DFT results

ordered In0.6Al0.4P0.4Sb0.6 (space group R3m) by HSE → ΔH_f -0.24 eV per atom
Zr2PdSi2 (space group Immm) by SevenNet-0 (machine-learned potential) → ΔH_f -0.94 eV per atom
tin telluride (space group Cmc2_1) by MACE-MPA-0 (machine-learned potential) (remark: doubtful: it includes the strain energy of another functional's geometry) → ΔH_f -0.27 eV per atom [measured: SnTe (cubic, Fm-3m): formation enthalpy = -61 kJ/mol]
InK3Cl6 (space group R-3) by GGA-PBEsol → ΔH_f -1.69 eV per atom